DFT results

Task: estimate the transition-state theory on r²SCAN+rVV10 result for the reaction [C2H3O2]* + AlMe2(OiPr) → Me* + [C2H3O2]AlMe(OiPr)* (AlMe2(OiPr) = isopropoxodimethylaluminium) at a full inhibitor layer of acetic acid (bound by AcOH + OH* → C2H3O2* + H2O; 5.4 per nm²) on amorphous Al₂O₃ surface bearing 7.2 OH groups per nm² (A = 1.11 nm², P = 10 Pa) (remark: not checked against measurements; one patch of a glass that a learned potential made; the product can fall back, so it assumes a further step that takes 1 s; the reference layer relaxed to a lower form; the slab has a lower form; with estimated vibrations).
Answer: log₁₀ of the net reaction rate per surface site (s⁻¹) at 150 °C, side reactions ignored -20.7, log₁₀ of the net reaction rate per surface site (s⁻¹) at 250 °C, side reactions ignored -20.3 and log₁₀ of the net reaction rate per surface site (s⁻¹) at 350 °C, side reactions ignored -20.0

Task: estimate the RPBE ΔSCF on r²SCAN+rVV10 geometries result for an N atom (in C6H20N3Sn, which has no bond to the surface; bonded to 2 C and Sn) of reacted Sn(NMe2)4 (split into C6H20N3Sn (with H2 from the slab, with no bond to the surface) and C2H7N (with H from the slab, with no bond to the surface)) on TiN(111) covered by 2/3 ML O + 1/3 ML OH, both on the N sites that continue the bulk lattice (surface coverage 1.08 nm⁻²) (remark: its lab check passed, but had no case like this; an idealized termination; other products may be lower; the hole is probably overscreened in this small cell; a charge-transfer final state, so the main line may lie higher).
Answer: nitrogen 1s electron binding energy below the Fermi level after calibration against a single experimental peak 398.65 eV and N 1s binding energy shift relative to the substrate peak 1.44 eV

Q: What does r²SCAN+rVV10//rev-vdW-DF2 give for Ir(CH₂CHCH)(CO)₃(a) → Ir(CO)₃(a) + CH₂CHCH(a) on the iridium (111) surface (remark: this method puts whole depositions too far uphill)?
A: The reaction energy with each species adsorbed separately is -0.59 eV.

Q: What does r²SCAN+rVV10//rev-vdW-DF2 give for the reaction Al(N(CH3)2)(Cp)* → Al(N(CH3)2)* + (Cp)* on Al-terminated RuAl(100) (remark: the same calculation in rev-vdW-DF2 missed its lab check)?
A: The forward barrier E_a,fwd, referenced to the adsorbed reactant is 0.64 eV.

Task: estimate the r²SCAN + a Boltzmann size-effect model result for Sc₂RuIn (P4/mmm) ((001) single crystal, in-plane transport perpendicular to [100], fully diffuse surface scattering (p = 0)) (remark: not checked against measurements; its bulk resistivity comes from a calculation that missed its lab check).
Answer: resistivity at 295 K for a film thickness of 5 nm 27.4 μΩ cm, resistivity at 295 K for a film thickness of 10 nm 23.2 μΩ cm and resistivity at 295 K for a film thickness of 20 nm 20.7 μΩ cm

Task: estimate the harmonic transition-state theory on optB88-vdW//rev-vdW-DF2 result for the decomposition of chemisorbed or physisorbed SiH₂F to surface-bound SiH₂ and F on Ni/Si-terminated NiSi(111) (remark: the same calculation in rev-vdW-DF2 missed its lab check on barriers).
Answer: decadic logarithm of the forward rate coefficient in s⁻¹ at 200 °C 6.0, decadic logarithm of the forward rate coefficient in s⁻¹ at 300 °C 7.1, decadic logarithm of the forward rate coefficient in s⁻¹ at 400 °C 7.9 and common logarithm of the rate constant of the back reaction in s⁻¹ per site, at 300 °C and unit coverages 3.6

Q: What does rev-vdW-DF2 give for adsorbed CH₃C(CH)NC on Ni(111)?
A: The shortest C–Ni bond length between adsorbate and surface is 1.82 Å, the shortest H–Ni bond length between adsorbate and surface is 1.80 Å, the longest C-N bond length in the adsorbate is 1.36 Å, the longest C–C bond in the adsorbed species is 1.49 Å and the longest C-H bond length in the adsorbate is 1.15 Å.

Q: What does r²SCAN+rVV10 give for scandium-doped wurtzite AlN (8.33% of cation sites) (biaxially strained (+3%) (0001) film, single Al₄₄Sc₄N₄₈ SQS, coherent polarization reversal through the layered hexagonal phase) (remark: not checked against measurements)?
A: The activation barrier for ferroelectric switching is 168.9 meV per formula unit and the energy of the polarization-reversed state with respect to the starting state, for a fixed dopant arrangement is 0.0 meV per formula unit.